Simulation summary

With r²SCAN on HSE06 geometries, we obtain for a vacancy of C next to a vacancy of C in 4H-SiC (space group P63mc) (4H polytype, charge -1, spin 1/2, on the quasi-cubic site of C and the quasi-cubic site of C, about C1 symmetry, nucleus: C with 4 Si at 1.88 Å, 1.88 Å from the atom with the most spin) a spin density integrated over the atom's Voronoi cell of 0.032 electrons.
With PBEsol on HSE06 geometries, we obtain for Sn on Si's site next to interstitial H in diamond cubic Si (space group Fd-3m) (charge 0, spin 1/2, about C3v symmetry, nucleus: Si with 4 Si at 2.35 to 2.36 Å, 3.95 Å from the atom with the most spin, mean of 3 alike) (remark: this charge is never the stable one; sensitive to the k-mesh) a spin density integrated over the atom's Voronoi cell of 0.022 electrons.